Formula; System; Functional; Remark; Result
free-standing (100) film of 2 cation layers cut from body-centred tetragonal (P42/mnm) GaN; Miller indices referred to a 5.5 × 5.5 × 3.2 Å cell, clean surface; r²SCAN+rVV10; not checked against measurements; average nearest-neighbour bond length in cation plane 1 counted inwards from the surface (mean of upper and lower faces) 1.868 Å
bare rutile TiO2(110); ordered monolayer of the phosphonic acid C8H19O3P (R-PO(OH)2 → RPO3H* + H*, R = octyl, H* on a surface anion), 3.49 molecules per nm², 2 per cell; r²SCAN+rVV10 on rev-vdW-DF2 geometries; "this kind of calculation missed its lab check; sensitive to the slab's thickness; such changes were mostly too negative; protons moved, so the layer isn't quite the equation's product"; ΔWF upon coating (vacuum-level offset, band bending not included) -1.49 eV
free-standing (101) slab of tetragonal (P42/nmc) ZrO2 with 5 cation layers; indexed with a = 3.6 Å, b = 3.6 Å, c = 5.2 Å, coverage of 4 H2O per 45 Å² on each surface; r²SCAN+rVV10; "not checked against measurements; sensitive to the arrangement of H"; "magnitude of the vacuum-level step across the film 0.00 eV; IP − IP_bare (each from the bulk valence band edge and averaged over both faces) -1.71 eV"
amorphous indium gallium zinc oxide with an atomic ratio of In:Ga:Zn = 2:2:1; "O atom (bonded to 2 In, 1 Ga and 1 Zn; 3.61 Å from the defect) at interstitial H (charge -1; as a hydroxyl; nearest metals Ga at 2.4 Å, In at 2.6 Å, In at 2.6 Å, In at 2.6 Å and In at 2.9 Å)"; HSE06 on r²SCAN geometries; "such values missed their lab check; a learned potential made the glass; it may ionize in a larger cell; metals trap two of the electrons, and in HSE06 such forms are almost never as stable as charge +1"; ¹⁷O quadrupole coupling constant (C_Q) -2.45 MHz
the reaction HCOOH* → CHOH* + O* on Mo(110) precovered with 6.2 O per nm²; 1.12 nm² cell; RPBE//rev-vdW-DF2; "the barrier may be too high, as the path starts above the reactants' lowest state; any barrier to entering the layer is left out"; E_TS − E(gas-phase reactant) 0.17 eV
InGaZnO4 (R3m) containing 1.4×10²¹ cm⁻³ of Nb_Zn defects (11.1% of Zn sites); Ga and Zn ordered into separate layers, periodic impurities in the neutral charge state, lattice vectors from r2SCAN before doping, SOC off; LAK on r²SCAN geometries; "not checked against measurements; the Fermi level is uncertain"; electron Fermi energy referenced to the conduction band edge 1.296 eV
bare Cu(111) slab; "reaction Hf(NMe2)4 → Hf(NMe2)3* + NMe2* (Hf(NMe2)4 = tetrakis(dimethylamido)hafnium) at a full inhibitor layer of 3-hexyne (bound by hexyne → C6H9* + ½ H2; 2.7 per nm²), A = 1.48 nm² per cell"; optB88-vdW//r²SCAN+rVV10; not checked against measurements; reaction energy before product desorption, relative to the separated reactants 0.90 eV
heavily Al-doped Si3Ge (P-4m2) with 0.694% substitution on the Si sublattice (2.5×10²⁰ cm⁻³); ordered alloy, periodic array of neutral dopants, site beside 2 Si and 2 Ge, at the undoped r2SCAN lattice, site symmetry mm2, no spin-orbit coupling; LAK on r²SCAN geometries; "not checked against measurements; another form is close in energy, and other methods may prefer it"; "doping shift ΔE_v of the lowest-energy component of the split VB edge -0.254 eV; weight of the lowest split VBM level in the spectral function 7 %; energy shift upon doping of the second-lowest component of the split valence band maximum 0.062 eV; spectral weight in the next-to-lowest level arising from valence band edge splitting 91 %"